DFT results

- monoclinic ordered MnBr₀.₅Cl₁.₅ in C2/m: r²SCAN+U+rVV10 shifted to the HSE06 gap direct optical absorption onset E_onset at 1 μm⁻¹ 5.31 eV, calculated onset energy in excess of the band gap E_g 1.02 eV, direct optical absorption onset E_onset at 10 μm⁻¹ 6.02 eV, direct-transition absorption coefficient α(589 nm) 0.00 per μm, ideal solar cell efficiency η (thickness L = 0.5 μm, direct absorption) 0.0 %
- MnP2O7 in P21/c: r²SCAN+U shifted to the HSE06 gap direct optical absorption onset E_onset at 1 μm⁻¹ 3.14 eV, calculated onset energy in excess of the band gap E_g 0.21 eV, direct optical absorption onset E_onset at 10 μm⁻¹ 3.41 eV, direct-transition absorption coefficient α(589 nm) 0.00 per μm, ideal solar cell efficiency η (thickness L = 0.5 μm, direct absorption) 3.3 %
- La2OSe2 in Cmc21: r²SCAN+rVV10 shifted to the HSE06 gap direct optical absorption onset E_onset at 1 μm⁻¹ 3.01 eV, calculated onset energy in excess of the band gap E_g 0.24 eV, direct optical absorption onset E_onset at 10 μm⁻¹ 3.40 eV, direct-transition absorption coefficient α(589 nm) 0.00 per μm, ideal solar cell efficiency η (thickness L = 0.5 μm, direct absorption) 4.0 %
- K6MgO4 in P63mc: r²SCAN shifted to the HSE06 gap direct optical absorption onset E_onset at 1 μm⁻¹ 3.45 eV, calculated onset energy in excess of the band gap E_g 0.30 eV, direct optical absorption onset E_onset at 10 μm⁻¹ 3.88 eV, direct-transition absorption coefficient α(589 nm) 0.00 per μm, ideal solar cell efficiency η (thickness L = 0.5 μm, direct absorption) 1.4 %
- triclinic silicon dioxide in P-1: r²SCAN shifted to the HSE06 gap direct optical absorption onset E_onset at 1 μm⁻¹ 9.04 eV, calculated onset energy in excess of the band gap E_g 1.42 eV, direct optical absorption onset E_onset at 10 μm⁻¹ 9.52 eV, direct-transition absorption coefficient α(589 nm) 0.00 per μm, ideal solar cell efficiency η (thickness L = 0.5 μm, direct absorption) 0.0 %
- hexagonal Cr₂N₉H₂₄I₃ in P6₃/mmc: r²SCAN+rVV10 shifted to the HSE06 gap direct optical absorption onset E_onset at 1 μm⁻¹ 4.91 eV, calculated onset energy in excess of the band gap E_g 0.14 eV, direct optical absorption onset E_onset at 10 μm⁻¹ 5.33 eV, direct-transition absorption coefficient α(589 nm) 0.00 per μm, ideal solar cell efficiency η (thickness L = 0.5 μm, direct absorption) 0.0 %
- Na3Cd3ReO8 in R-3m: r²SCAN shifted to the HSE06 gap direct optical absorption onset E_onset at 1 μm⁻¹ 2.99 eV, calculated onset energy in excess of the band gap E_g 0.15 eV, direct optical absorption onset E_onset at 10 μm⁻¹ 3.25 eV, direct-transition absorption coefficient α(589 nm) 0.00 per μm, ideal solar cell efficiency η (thickness L = 0.5 μm, direct absorption) 4.5 %
- triclinic C₈H₁₁BO₄ in P-1: r²SCAN+rVV10 shifted to the HSE06 gap direct optical absorption onset E_onset at 1 μm⁻¹ 4.52 eV, calculated onset energy in excess of the band gap E_g 0.00 eV, direct optical absorption onset E_onset at 10 μm⁻¹ 4.55 eV, direct-transition absorption coefficient α(589 nm) 0.00 per μm, ideal solar cell efficiency η (thickness L = 0.5 μm, direct absorption) 0.0 %
- monoclinic C₅H₃CuN₅O₂ in C2/c: r²SCAN+rVV10 shifted to the HSE06 gap direct optical absorption onset E_onset at 1 μm⁻¹ 2.96 eV, calculated onset energy in excess of the band gap E_g 0.00 eV, direct optical absorption onset E_onset at 10 μm⁻¹ 3.43 eV, direct-transition absorption coefficient α(589 nm) 0.00 per μm, ideal solar cell efficiency η (thickness L = 0.5 μm, direct absorption) 3.6 %
- monoclinic caesium diuranate in C2/m: r²SCAN shifted to the HSE06 gap with spin–orbit coupling direct optical absorption onset E_onset at 1 μm⁻¹ 3.06 eV, calculated onset energy in excess of the band gap E_g 0.07 eV, direct optical absorption onset E_onset at 10 μm⁻¹ 3.91 eV, direct-transition absorption coefficient α(589 nm) 0.00 per μm, ideal solar cell efficiency η (thickness L = 0.5 μm, direct absorption) 3.3 %
- monoclinic dioxomolybdenum(VI) nitrate in P2₁/c: r²SCAN+rVV10 shifted to the HSE06 gap direct optical absorption onset E_onset at 1 μm⁻¹ 4.51 eV, calculated onset energy in excess of the band gap E_g 0.19 eV, direct optical absorption onset E_onset at 10 μm⁻¹ 4.58 eV, direct-transition absorption coefficient α(589 nm) 0.00 per μm, ideal solar cell efficiency η (thickness L = 0.5 μm, direct absorption) 0.0 %
- orthorhombic PaBr₂Cl₂ in Cmmm: r²SCAN+rVV10 shifted to the HSE06 gap direct optical absorption onset E_onset at 1 μm⁻¹ 2.95 eV, calculated onset energy in excess of the band gap E_g 0.18 eV, direct optical absorption onset E_onset at 10 μm⁻¹ 3.35 eV, direct-transition absorption coefficient α(589 nm) 0.00 per μm, ideal solar cell efficiency η (thickness L = 0.5 μm, direct absorption) 4.8 %
- triclinic CrPbTl₂Cl₆ in P-1: r²SCAN+U+rVV10 shifted to the HSE06 gap direct optical absorption onset E_onset at 1 μm⁻¹ 2.95 eV, calculated onset energy in excess of the band gap E_g 0.19 eV, direct optical absorption onset E_onset at 10 μm⁻¹ 4.35 eV, direct-transition absorption coefficient α(589 nm) 0.00 per μm, ideal solar cell efficiency η (thickness L = 0.5 μm, direct absorption) 1.9 %
- orthorhombic C₂H₃N₃O₅SZn₂ in Pnma: r²SCAN+rVV10 shifted to the HSE06 gap direct optical absorption onset E_onset at 1 μm⁻¹ 6.98 eV, calculated onset energy in excess of the band gap E_g 0.48 eV, direct optical absorption onset E_onset at 10 μm⁻¹ 7.25 eV, direct-transition absorption coefficient α(589 nm) 0.00 per μm, ideal solar cell efficiency η (thickness L = 0.5 μm, direct absorption) 0.0 %
- trigonal sodium hexachlororhodate in P-31c: r²SCAN shifted to the HSE06 gap direct optical absorption onset E_onset at 1 μm⁻¹ 3.71 eV, calculated onset energy in excess of the band gap E_g 0.09 eV, direct optical absorption onset E_onset at 10 μm⁻¹ 3.84 eV, direct-transition absorption coefficient α(589 nm) 0.00 per μm, ideal solar cell efficiency η (thickness L = 0.5 μm, direct absorption) 0.6 %
- Na5CoO4 in Pbca: r²SCAN+U shifted to the HSE06 gap direct optical absorption onset E_onset at 1 μm⁻¹ 3.20 eV, calculated onset energy in excess of the band gap E_g 0.11 eV, direct optical absorption onset E_onset at 10 μm⁻¹ 3.72 eV, direct-transition absorption coefficient α(589 nm) 0.00 per μm, ideal solar cell efficiency η (thickness L = 0.5 μm, direct absorption) 1.7 %
- orthorhombic lanthanum dioxycarbonate in Ama2: r²SCAN shifted to the HSE06 gap direct optical absorption onset E_onset at 1 μm⁻¹ 5.92 eV, calculated onset energy in excess of the band gap E_g 0.43 eV, direct optical absorption onset E_onset at 10 μm⁻¹ 6.56 eV, direct-transition absorption coefficient α(589 nm) 0.00 per μm, ideal solar cell efficiency η (thickness L = 0.5 μm, direct absorption) 0.0 %
- triclinic C₁₅H₁₂N₄S in P-1: r²SCAN+rVV10 shifted to the HSE06 gap direct optical absorption onset E_onset at 1 μm⁻¹ 3.34 eV, calculated onset energy in excess of the band gap E_g 0.03 eV, direct optical absorption onset E_onset at 10 μm⁻¹ 4.16 eV, direct-transition absorption coefficient α(589 nm) 0.00 per μm, ideal solar cell efficiency η (thickness L = 0.5 μm, direct absorption) 1.7 %
- orthorhombic NbAlBa₄O₈ in Cmmm: r²SCAN shifted to the HSE06 gap direct optical absorption onset E_onset at 1 μm⁻¹ 4.38 eV, calculated onset energy in excess of the band gap E_g 0.25 eV, direct optical absorption onset E_onset at 10 μm⁻¹ 4.75 eV, direct-transition absorption coefficient α(589 nm) 0.00 per μm, ideal solar cell efficiency η (thickness L = 0.5 μm, direct absorption) 0.0 %
- NaSn2MoF8 in P-1: r²SCAN+U shifted to the HSE06 gap direct optical absorption onset E_onset at 1 μm⁻¹ 3.90 eV, calculated onset energy in excess of the band gap E_g 0.48 eV, direct optical absorption onset E_onset at 10 μm⁻¹ 4.87 eV, direct-transition absorption coefficient α(589 nm) 0.00 per μm, ideal solar cell efficiency η (thickness L = 0.5 μm, direct absorption) 0.2 %
- tetragonal Sc₂La₂SrO₇ in I4/mmm: r²SCAN shifted to the HSE06 gap direct optical absorption onset E_onset at 1 μm⁻¹ 5.45 eV, calculated onset energy in excess of the band gap E_g 0.50 eV, direct optical absorption onset E_onset at 10 μm⁻¹ 6.23 eV, direct-transition absorption coefficient α(589 nm) 0.00 per μm, ideal solar cell efficiency η (thickness L = 0.5 μm, direct absorption) 0.0 %
- triclinic LiPuO₆As in P-1: r²SCAN shifted to the HSE06 gap direct optical absorption onset E_onset at 1 μm⁻¹ 3.46 eV, calculated onset energy in excess of the band gap E_g 0.05 eV, direct optical absorption onset E_onset at 10 μm⁻¹ 4.40 eV, direct-transition absorption coefficient α(589 nm) 0.00 per μm, ideal solar cell efficiency η (thickness L = 0.5 μm, direct absorption) 1.1 %
- hexagonal Ce₃B₂O₆Cl₃ in P6₃/m: r²SCAN+U shifted to the HSE06 gap direct optical absorption onset E_onset at 1 μm⁻¹ 4.60 eV, calculated onset energy in excess of the band gap E_g 0.05 eV, direct optical absorption onset E_onset at 10 μm⁻¹ 6.82 eV, direct-transition absorption coefficient α(589 nm) 0.00 per μm, ideal solar cell efficiency η (thickness L = 0.5 μm, direct absorption) 0.0 %
- Li2CdSiO4 in Pmn21: r²SCAN shifted to the HSE06 gap direct optical absorption onset E_onset at 1 μm⁻¹ 5.31 eV, calculated onset energy in excess of the band gap E_g 0.73 eV, direct optical absorption onset E_onset at 10 μm⁻¹ 5.79 eV, direct-transition absorption coefficient α(589 nm) 0.00 per μm, ideal solar cell efficiency η (thickness L = 0.5 μm, direct absorption) 0.0 %
- hexagonal MnK₂H₉ in P-62m: r²SCAN shifted to the HSE06 gap direct optical absorption onset E_onset at 1 μm⁻¹ 5.63 eV, calculated onset energy in excess of the band gap E_g 0.28 eV, direct optical absorption onset E_onset at 10 μm⁻¹ 5.77 eV, direct-transition absorption coefficient α(589 nm) 0.00 per μm, ideal solar cell efficiency η (thickness L = 0.5 μm, direct absorption) 0.0 %
- Rb2NdTbS4 in P2/m: r²SCAN+rVV10 shifted to the HSE06 gap (remark: 4f levels left out) direct optical absorption onset E_onset at 1 μm⁻¹ 3.60 eV, calculated onset energy in excess of the band gap E_g 0.48 eV, direct optical absorption onset E_onset at 10 μm⁻¹ 3.75 eV, direct-transition absorption coefficient α(589 nm) 0.00 per μm, ideal solar cell efficiency η (thickness L = 0.5 μm, direct absorption) 0.9 %
- CsTl(HF2)2 in I422: r²SCAN shifted to the HSE06 gap with spin–orbit coupling direct optical absorption onset E_onset at 1 μm⁻¹ 6.27 eV, calculated onset energy in excess of the band gap E_g 0.34 eV, direct optical absorption onset E_onset at 10 μm⁻¹ 6.28 eV, direct-transition absorption coefficient α(589 nm) 0.00 per μm, ideal solar cell efficiency η (thickness L = 0.5 μm, direct absorption) 0.0 %
- triclinic C₁₇H₁₀N₂O₄ in P-1: r²SCAN+rVV10 shifted to the HSE06 gap direct optical absorption onset E_onset at 1 μm⁻¹ 4.15 eV, calculated onset energy in excess of the band gap E_g 0.28 eV, direct optical absorption onset E_onset at 10 μm⁻¹ 4.44 eV, direct-transition absorption coefficient α(589 nm) 0.00 per μm, ideal solar cell efficiency η (thickness L = 0.5 μm, direct absorption) 0.0 %
- KNiPO4 in Pna21: r²SCAN+U shifted to the HSE06 gap direct optical absorption onset E_onset at 1 μm⁻¹ 4.81 eV, calculated onset energy in excess of the band gap E_g 0.09 eV, direct optical absorption onset E_onset at 10 μm⁻¹ 5.44 eV, direct-transition absorption coefficient α(589 nm) 0.00 per μm, ideal solar cell efficiency η (thickness L = 0.5 μm, direct absorption) 0.0 %
- monoclinic C₁₁H₁₅Cl₂NO₂ in P2₁: r²SCAN+rVV10 shifted to the HSE06 gap direct optical absorption onset E_onset at 1 μm⁻¹ 5.18 eV, calculated onset energy in excess of the band gap E_g 0.00 eV, direct optical absorption onset E_onset at 10 μm⁻¹ 5.34 eV, direct-transition absorption coefficient α(589 nm) 0.00 per μm, ideal solar cell efficiency η (thickness L = 0.5 μm, direct absorption) 0.0 %
- trigonal ScCu₂YO₄ in P-3m1: r²SCAN shifted to the HSE06 gap direct optical absorption onset E_onset at 1 μm⁻¹ 3.83 eV, calculated onset energy in excess of the band gap E_g 0.09 eV, direct optical absorption onset E_onset at 10 μm⁻¹ 3.87 eV, direct-transition absorption coefficient α(589 nm) 0.00 per μm, ideal solar cell efficiency η (thickness L = 0.5 μm, direct absorption) 0.2 %
- AmSiF7 in P21: r²SCAN shifted to the HSE06 gap direct optical absorption onset E_onset at 1 μm⁻¹ 3.71 eV, calculated onset energy in excess of the band gap E_g 0.00 eV, direct optical absorption onset E_onset at 10 μm⁻¹ 8.52 eV, direct-transition absorption coefficient α(589 nm) 0.00 per μm, ideal solar cell efficiency η (thickness L = 0.5 μm, direct absorption) 0.5 %